Cs₂CaSnBr₆ (space group No. 225) | r2SCAN+rVV10 | volume 38 Å3/atom